{"formula": "amorphous HfO2 with a surface fluorine density of 6.7 nm⁻²", "case": "C atom (bonded to 2 H and 2 C; one of 2 alike) of intact adsorbed Ru(EtCp)2, θ = 0.84 nm⁻²", "xc": "PBEsol ΔSCF on r²SCAN+rVV10 geometries", "remark": "not checked against measurements; one small patch, and a learned potential made the glass; the surface is metastable, as it has a lower form", "core-level C 1s binding-energy shift (relative to C bonded to 2 H and 2 C in gaseous Ru(EtCp)2) [eV]": -0.28}
{"formula": "sinoite (disilicon dinitride oxide)", "case": "Sc_Si, charge -1, atom: N with 2 Si at 1.66 Å and 1 Sc at 2.00 Å, 2.0 Å from the defect", "xc": "HSE06 ΔSCF on r²SCAN geometries", "remark": "such values missed their lab check", "N 1s XPS chemical shift relative to the defect-free host [eV]": -2.01}
{"formula": "surface reaction Hf(NH)Cl(ads) + H(ads) → Hf(NH)(ads) + HCl(ads) on Hf/N-terminated HfN(100)", "xc": "RPBE//rev-vdW-DF2", "remark": "freeing the products takes more than this barrier; the path's real top is probably higher; only an estimate, as no saddle converged; a reactant or product has no intact minimum", "barrier height from the separately adsorbed reactants [eV]": 3.03}
{"formula": "amorphous In2O3 (a-In2O3)", "case": "In atom (bonded to 5 O at 2.06 to 2.20 Å), no defects, quench #7", "xc": "LAK on r²SCAN geometries", "remark": "such values missed their lab check, which had only other elements; a learned potential made the glass", "nuclear quadrupole interaction constant C_Q(¹¹⁵In) [MHz]": 178}
{"formula": "amorphous In-Ga-Zn-O (In:Ga:Zn = 1:4:1)", "case": "O atom (of a hydroxyl; neighbours Ga at 1.90 Å (which has 4 O), Ga at 2.05 Å (5 O); H at 0.984 Å; 0.98 Å from the defect) at interstitial H (charge +1; as a hydroxyl; nearest metals Ga at 2.4 Å, Ga at 2.4 Å, Ga at 2.8 Å, Zn at 3.0 Å and Ga at 3.1 Å), 1 eV smearing, energy calibration from the experimental ZnO peak position", "xc": "LAK with a full core hole on r²SCAN geometries", "remark": "such values missed their lab check; a learned potential made the glass", "O K-edge absorption threshold (taken at a cross-section of 0.25 Mb) [eV]": 534.06, "center of mass of the O K-edge XAS spectrum between 528 and 548 eV [eV]": 539.33, "oxygen K-shell absorption peak energy Ep (only peak) [eV]": 536.7}
{"formula": "the gas-phase protolysis YCl3 + CH3CH(CH3)OH → Y(CH3CH(CH3)O)Cl2 + HCl", "xc": "PW6B95-D3(BJ)//ωB97X-D3(BJ)", "remark": "the same calculation in ωB97M-V missed its lab check on transition metals' reaction enthalpies", "ΔH of reaction at 298 K [kJ/mol]": 27.9}
{"formula": "elemental silicon", "case": "Se_Si-H_i pair, ground-state configuration in each charge state", "xc": "HSE06", "lowest eigenvalue of the elastic dipole tensor in charge state +1, with the Fermi level at the VBM (positive for lattice expansion) [eV]": 4.0, "intermediate principal value of the elastic dipole tensor (positive = expansive) for charge state +1, Fermi level at the VBM [eV]": 4.0, "largest principal value of the elastic dipole tensor in charge state +1 with the Fermi level at the VBM (positive for lattice expansion) [eV]": 8.8}
{"formula": "(101)-oriented alpha-cristobalite SiO2 with 4.9 Q3 Si-OH surface sites per nm²", "case": "band of the bend of OH bonded to Si (mixed with the Si-O stretch of OH bonded to Si; bend of CH bonded to two C and Hf; one mode per cell) at the reacting site after the step O-H* + HfCp2Me2 → O-Hf(C5H5)2Me* + CH4, 1.6 nm² per periodic cell", "xc": "r²SCAN+rVV10", "remark": "the product may have lower forms", "share of the assigned vibration in the band [%]": 35}
{"formula": "tungsten(IV) sulfide", "sg": "P63/mmc", "case": "2H structure, tensile strain applied along [2-1-10], other strain components free to relax", "xc": "r²SCAN+rVV10", "remark": "the structure may change to another form before the highest stress", "σ_true (tension, ε = 17.2%) [GPa]": 20.6, "σ_true (tension, ε = 17.5%) [GPa]": 20.5, "σ_true (tension, ε = 17.8%) [GPa]": 20.8, "σ_true (tension, ε = 18.1%) [GPa]": 21.0, "σ_true (tension, ε = 18.8%) [GPa]": 21.3, "σ_true (tension, ε = 19.4%) [GPa]": 21.3}
{"formula": "Sn diffusion in the Ru bulk", "xc": "RPBE", "remark": "the same calculation in r2SCAN missed its lab check", "substitutional Sn energy relative to the most stable Sn site there [eV]": 0.00, "ΔE(Sn_Ru–V_Ru) vs. the lowest-energy Sn configuration there [eV]": 2.10}
{"formula": "antipolar Pbca phase of HfO2 with uncompensated oxygen vacancies at 3.12% of the oxygen sites", "case": "clamping: polar-phase (111) plane at +2% biaxial strain, orientation: lowest in energy for this phase, cell: Hf32O62", "xc": "r²SCAN+rVV10", "remark": "not checked against measurements", "ΔE relative to the polar Pca2_1 film [meV per formula unit]": -10.1}
{"formula": "amorphous In-Zn oxide (In:Zn = 1:2)", "case": "H atom (neighbours In at 1.83 Å (which has 4 O), Zn at 1.87 Å (4 O), Zn at 2.09 Å (4 O); nearest O at 2.30 and 2.55 Å) at interstitial H (charge -1; as H on metal; nearest metals In at 1.8 Å, Zn at 1.9 Å, Zn at 2.1 Å, In at 2.9 Å and In at 2.9 Å)", "xc": "r²SCAN", "remark": "such values missed their lab check, which had only other elements; a learned potential made the glass; usually not the lowest form at this charge", "C_Q(²H) [MHz]": 0.044, "asymmetry parameter η of the electric field gradient tensor": 0.46}
{"formula": "Pt2Al3", "sg": "P-3m1", "case": "suspended 0.49 nm diameter [2-1-10]-oriented nanowire, 5 atoms/cell, cell formula Al3Pt2, 300 K, I ∥ wire axis", "xc": "PBEsol on rescaled r²SCAN geometries", "remark": "not checked against measurements; partly reconstructed from the ideal cut", "ballistic Landauer conductance [G₀]": 3.00, "area-specific ballistic conductance G_bal/A [×10¹⁵ S/m²]": 1.23, "ratio of ballistic conductance per cross-sectional area to that of the bulk": 2.54, "conductivity relative to bulk at the same constant relaxation time": 2.71}
{"formula": "aluminum (100) surface, bare before adsorption, with 3.1 × 10¹⁴ N atoms/cm² adsorbed", "case": "1.27 nm² slab cell", "xc": "r²SCAN+rVV10", "remark": "a rebuilt layer, which a real surface needn't reach", "Q_Bader (mean, before modification) of surface Al that ends up bonded to 1 added N [e]": 0.00, "pre-modification average Al–Al back-bond distance (bonds that remain unbroken) at surface Al sites that bind 1 added N [Å]": 2.836, "mean Al–Al back-bond length after modification, intact back bonds of surface Al bonded to 1 added N [Å]": 2.908}
{"formula": "aqueous cleavage of the Ge-Ge bond of Ge(OGeH3)(GeH3)2-GeH3 (a cluster model of germanium under its native oxide) by F⁻", "case": "3 more waters included explicitly, 1 mol dm⁻³ etchant, proceeds directly with no adduct", "xc": "r²SCAN-D4/SMD//B3LYP-D4", "remark": "this method missed its lab check; ωB97M-V's barriers for Ge and SiGe are far above those from measured etch rates", "Gibbs free energy barrier at 25 °C (largest rise from the reactants or any preceding minimum) [kJ/mol]": 121.5, "base-10 logarithm of the per-bond Eyring rate in s⁻¹ at 25 °C and an etchant concentration of 1 mol L⁻¹": -8.5}
{"formula": "hafnium zirconate", "sg": "Pc", "case": "Y_Hf, polar orthorhombic phase, Hf and Zr in alternate (001) planes, charge 0, spin 1/2, about C1 symmetry, nucleus: O with 2 Hf at 2.13 to 2.21 Å, 1 Zr at 2.29 Å and 1 O at 2.36 Å, with the most spin", "xc": "PBEsol on HSE06 geometries", "remark": "a lower, rearranged state exists; the defect's images may have set the spin's place", "¹⁷O Fermi contact term [MHz]": -27.0, "¹⁷O anisotropic HFCC A_aniso (A∥ = A_iso + 2A_aniso) [MHz]": -70.3, "quadrupolar coupling constant χ of oxygen-17 [MHz]": -6.39, "∫(ρ↑ − ρ↓) dV over the atom's Voronoi cell [electrons]": 0.459}